Calculated properties

Formula, Symmetry, Case, Functional, Result
1T-GeI2(01-13), -, -, r²SCAN+rVV10, surface energy 0.19 J/m2
TiCu3Zn, "Cmcm, no. 63", -, r2SCAN, net moment 0.00 μB/atom
MnFe8(11-26), "R-3, no. 148", -, r2SCAN, work function 4.07 eV
Sc2ZnSi2, "C2/m, no. 12", -, r2SCAN, energy of formation -0.67 eV/atom
Ag2GeO3, "P212121, no. 19", temperature: 300, HSE06, lattice thermal conductivity along c at 300 K by the Boltzmann equation in HSE06 1.19 W/(m K)
Ni2PdSi4, "R-3m, no. 166", -, r²SCAN with the coupling to phonons, "Sommerfeld coefficient γ in r2SCAN, with any correction for spin-orbit coupling 5.69 mJ/(mol K²)"
Cd2Sb2AsI, "C2/c, no. 15", -, HSE06, theoretical least direct gap 1.39 eV
FePd2Pt5, "P4/mmm, no. 123", -, r2SCAN, volume 14.9 Å³/atom